formula; symmetry; system; method; remark; result; measured
rock-salt BaO; Fm-3m; -; DFT-LDA; -; average volume per atom 20.3 Å^3/atom; -
Ge5Si; P3m1; (11-20) in-plane biaxial strain of +1.5%; GFN1-xTB (tight binding); doubtful: so small a gap may close between the k-points; theoretical E_g 0.05 eV; -
thallium gallium diselenide; I4/mcm; -; DFT (PBEsol); -; "Hill-averaged shear modulus G_H 16.36 GPa; Young's modulus (Voigt–Reuss–Hill average) 42.11 GPa; C11 49.60 GPa; C12 20.85 GPa; C13 18.25 GPa"; -
rhodium dioxide; P42/mnm; -; DFT (PBEsol); -; "average DOS within approximately ±0.2 eV of the Fermi level 0.601 states/eV per atom; direction-averaged Drude plasma frequency 3.748 eV; Drude ħω_p (ab-plane component) 3.921 eV; c-axis Drude plasma frequency 3.376 eV; ρ_0λ averaged over transport directions 10.99 10⁻¹⁶ Ω m²; ρ_0λ within the basal plane 10.56 10⁻¹⁶ Ω m²"; -
TaWSi4 (tantalum tungsten silicide); P4/mmm; -; PET-OMAD-S (machine-learned potential); -; average volume per atom 13.9 Å^3/atom; -
B2 YZn; -; -3% uniaxial strain parallel to [001]; MACE-MPA-0 (machine-learned potential); -; "total energy per atom referenced to zero strain 3.551 meV atom⁻¹; uniaxial stress (tension positive) -1.547 GPa"; -
Heusler LiPd2Ge; -; -1% uniaxial strain parallel to [001]; DFT (PBEsol); -; "ρ_0λ within the basal plane 7.705 10⁻¹⁶ Ω m²; c-axis resistivity scaling figure of merit (ρ_0λ) 8.039 10⁻¹⁶ Ω m²; total energy per atom referenced to zero strain -0.157 meV atom⁻¹; uniaxial stress (tension positive) 0.157 GPa"; -
Ti3InN; Pm-3m; -; DFT (PBEsol); -; "longitudinal sound velocity v_l (polycrystalline) 5.790 km/s; transverse elastic wave velocity in the polycrystal 2.314 km/s; elastic Debye temperature θ_D 321.6 K"; -
ordered W0.25Mo0.75; P4/mmm; at the lattice parameters of NbMo3; DFT (PBEsol); -; "ρ_0λ within the basal plane 6.739 10⁻¹⁶ Ω m²; c-axis resistivity scaling figure of merit (ρ_0λ) 6.697 10⁻¹⁶ Ω m²"; -
cubic gallium(III) phosphide; -; at p = 2 GPa; DFT (PBE); -; hole effective mass m_h* harmonically averaged over directions 0.201 m_0; GaP (F-43m) at ambient pressure: hole mass = 0.6 m_e (weighted average)
chalcopyrite lithium gallium telluride; I-42d; -; DFT (PBEsol); -; average volume per atom 29.4 Å^3/atom; -
C40 niobium disilicide; -; -; DFT (PBEsol); without LO-TO splitting; highest optical phonon frequency at Γ 398 cm-1; -